First-principles data

## hydrogen-passivated Si$_{0.5}$Ge$_{0.5}$(100)-2×1 surface with a single H bonded to every dimer atom, etch step (*Ge)2(*SiH)Ge• + C2F6(g) → (*Ge)2(*SiH)GeF + CF3(CF2)(g) (the dangling bond taking F from C2F6), 1.22 nm² supercell
rev-vdW-DF2//r2SCAN+rVV10 results
remark: r2SCAN+rVV10 missed its lab check on barriers; one random arrangement of the alloy; semilocal DFT tends to lower or remove radicals' barriers
activation barrier (from the adsorbed state): 1.09 eV
transition-state energy (relative to the separated reactants): 0.87 eV
reverse barrier (from the adsorbed products): 0.60 eV
overall barrier (largest rise from any state to a later one, desorption included): 1.09 eV

## reaction MoCp(CO)2(NO)* → Mo(CO)2(NO)* + (Cp)* on Mo(321) precovered with 10.8 O per nm², 1.67 nm² surface supercell
r2SCAN+rVV10//rev-vdW-DF2 results
remark: the same calculation in rev-vdW-DF2 missed its lab check on clean surfaces' barriers; the surface itself rearranges; the layer rearranges into a higher form than its reference, and a lower one may exist; only an estimate, as no saddle converged
activation barrier from the adsorbed reactant: 2.76 eV
energy of the transition state relative to the gas-phase reactant: -0.88 eV